Calculated properties

crystal, symmetry, case, functional, remark, result
TiSn₃S₆Se₂, No. 166, "neutral Se-on-Sn antisite (SeSn), supercell of 24 atoms", r2SCAN, -, mean outward shift of the defect site's first shell of neighbours -0.043 Å; largest shift of a host atom 0.076 Å
ScCoGa₃ intermetallic, No. 221, "neutral vacant Co site (VCo), supercell of 30 atoms", r2SCAN, -, mean outward shift of the defect site's first shell of neighbours 0.000 Å; largest shift of a host atom 0.021 Å
Hf₂TaSe₃Te₃, No. 156, "neutral vacant Hf site (VHf) (next to 6 Te), supercell of 36 atoms", r²SCAN+D3(BJ), -, mean outward shift of the defect site's first shell of neighbours -0.059 Å; largest shift of a host atom 0.062 Å
Ir₃NiB₃ (iridium nickel boride), No. 148, "neutral vacant Ni site (VNi), supercell of 28 atoms", r2SCAN, -, mean outward shift of the defect site's first shell of neighbours 0.002 Å; largest shift of a host atom 0.086 Å
LaY₄Al₅ intermetallic, No. 123, "neutral vacant Y site (VY) (site 1 of 2), supercell of 40 atoms", r2SCAN, -, mean outward shift of the defect site's first shell of neighbours -0.505 Å; largest shift of a host atom 0.566 Å
TiNbAlN, P-6m2, "neutral Nb-on-Al antisite (next to 6 Al and 6 Nb), 32-atom cell", r2SCAN, "doubtful: the cell, or its vacuum, may be too small for this result", mean outward shift of the defect site's first shell of neighbours 0.023 Å
Fr₂MoCl₆ (francium molybdenum chloride), No. 225, "neutral vacant Cl site (VCl), supercell of 36 atoms", r2SCAN, -, mean outward shift of the defect site's first shell of neighbours 0.239 Å; largest shift of a host atom 0.239 Å
Pb₄F₇I, No. 63, "neutral vacant Pb site (VPb) (11-fold site), supercell of 24 atoms", HSE06, doubtful: the cell's symmetry or starting geometry may have kept it from a lower structure, mean outward shift of the defect site's first shell of neighbours 0.097 Å; largest shift of a host atom 0.572 Å
Rb₂PbTe₂ (rubidium lead telluride), No. 72, "neutral vacant Pb site (VPb), supercell of 30 atoms", r2SCAN, -, mean outward shift of the defect site's first shell of neighbours 0.117 Å; largest shift of a host atom 0.727 Å
LaAu₄AgGa₂ intermetallic, No. 166, "neutral Ga-on-Ag antisite (GaAg), supercell of 32 atoms", r2SCAN, -, mean outward shift of the defect site's first shell of neighbours -0.099 Å; largest shift of a host atom 0.125 Å
Hf₄CN₃, No. 12, "neutral vacant Hf site (VHf) (site 4 of 4), supercell of 48 atoms", r2SCAN, -, mean outward shift of the defect site's first shell of neighbours 0.116 Å; largest shift of a host atom 0.132 Å
SrPt₅ intermetallic, No. 191, "neutral vacant Pt site (VPt) (6-fold site), supercell of 36 atoms", r2SCAN, -, mean outward shift of the defect site's first shell of neighbours -0.030 Å; largest shift of a host atom 0.122 Å
ZrTa₂ intermetallic, No. 227, "neutral vacant Ta site (VTa), supercell of 24 atoms", r2SCAN, -, mean outward shift of the defect site's first shell of neighbours -0.352 Å; largest shift of a host atom 0.423 Å
CdSnSe₂ (cadmium tin selenide), No. 2, "neutral vacant Cd site (VCd) (site 1 of 2), supercell of 24 atoms", r2SCAN, -, mean outward shift of the defect site's first shell of neighbours 0.099 Å; largest shift of a host atom 0.125 Å
Ag₉Zn₂Al intermetallic, No. 123, "neutral vacant Ag site (VAg) (site 1 of 4), supercell of 24 atoms", r2SCAN, -, mean outward shift of the defect site's first shell of neighbours -0.046 Å; largest shift of a host atom 0.074 Å
MgTiNb₂O₈ (magnesium titanium niobium oxide), No. 5, "neutral vacant Nb site (VNb) (4-fold site), supercell of 24 atoms", r2SCAN, -, mean outward shift of the defect site's first shell of neighbours 0.422 Å; largest shift of a host atom 0.575 Å
Bi₃AsSe₂, No. 15, "neutral vacant Se site (VSe) (site 2 of 2), supercell of 36 atoms", r2SCAN, "doubtful: the cells may differ in a second way, such as a distortion that only some of them made, so their differences needn't come from the stated change", mean outward shift of the defect site's first shell of neighbours -0.453 Å; largest shift of a host atom 1.441 Å
K2YSbTe4, P2/m, "neutral Y vacancy, 32-atom cell", r2SCAN, -, mean outward shift of the defect site's first shell of neighbours 0.049 Å; largest shift of a host atom 0.181 Å
TaNb₁₄Sn intermetallic, No. 123, "neutral Ta-on-Nb antisite (TaNb) (site 2 of 5), supercell of 32 atoms", r2SCAN, -, mean outward shift of the defect site's first shell of neighbours 0.005 Å; largest shift of a host atom 0.015 Å
Zr₂Ni₃Sn₂ intermetallic, No. 160, "neutral vacant Zr site (VZr) (11-fold site), supercell of 28 atoms", r2SCAN, -, mean outward shift of the defect site's first shell of neighbours -0.089 Å; largest shift of a host atom 0.945 Å
SnGe₅Te₆, No. 6, "neutral vacant Ge site (VGe) (site 1 of 3), supercell of 24 atoms", r2SCAN, -, mean outward shift of the defect site's first shell of neighbours 0.055 Å; largest shift of a host atom 0.212 Å
ordered YSc₀.₅In₀.₅N₂, No. 25, "neutral vacant Y site (VY) (site 2 of 2), supercell of 32 atoms", r2SCAN, -, mean outward shift of the defect site's first shell of neighbours 0.141 Å; largest shift of a host atom 0.170 Å
Ti₂Mn₂Ir₂AlGe, No. 115, "neutral Ir-on-Ge antisite (IrGe), supercell of 32 atoms", r2SCAN, -, mean outward shift of the defect site's first shell of neighbours 0.019 Å; largest shift of a host atom 0.082 Å
Au3VSe4, P-43m, "neutral Se vacancy, 32-atom cell", r2SCAN, -, mean outward shift of the defect site's first shell of neighbours -0.609 Å; largest shift of a host atom 0.873 Å
MoTe2, P-6m2, "neutral Mo-on-Te antisite (site 2 of 4), 48-atom cell", r²SCAN+rVV10, -, mean outward shift of the defect site's first shell of neighbours -0.178 Å; largest shift of a host atom 0.182 Å
Ba₃ScTi₂O₉ (barium scandium titanium oxide), No. 164, "neutral vacant Ba site (VBa) (site 1 of 2), supercell of 30 atoms", r2SCAN, -, mean outward shift of the defect site's first shell of neighbours 0.011 Å; largest shift of a host atom 0.141 Å
MnCu₂O₅ (manganese copper oxide), No. 12, "neutral Cu-on-Mn antisite (CuMn), supercell of 32 atoms", r2SCAN, -, mean outward shift of the defect site's first shell of neighbours 0.152 Å; largest shift of a host atom 0.473 Å
CoPdAu₂In intermetallic, No. 156, "neutral Co-on-Au antisite (CoAu) (8-fold site), supercell of 30 atoms", r2SCAN, -, mean outward shift of the defect site's first shell of neighbours -0.055 Å; largest shift of a host atom 0.155 Å
ordered PtS₀.₂Se₁.₆Te₀.₂, No. 156, "neutral Se-on-Pt antisite (SePt) (site 1 of 5), supercell of 45 atoms", r²SCAN+D3(BJ), -, mean outward shift of the defect site's first shell of neighbours 0.138 Å; largest shift of a host atom 0.153 Å
TiTaC2, P4/mmm, "neutral C vacancy (next to 2 Ta and 4 Ti), 32-atom cell", r2SCAN, -, mean outward shift of the defect site's first shell of neighbours 0.108 Å; largest shift of a host atom 0.119 Å
NbNi₅ intermetallic, No. 216, "neutral Ni-on-Nb antisite (NiNb), supercell of 24 atoms", r2SCAN, -, mean outward shift of the defect site's first shell of neighbours 0.001 Å; largest shift of a host atom 0.040 Å
TiNbCo4Ag2, P-4m2, "neutral Ti vacancy, 32-atom cell", PBEsol, -, mean outward shift of the defect site's first shell of neighbours -0.007 Å; largest shift of a host atom 0.146 Å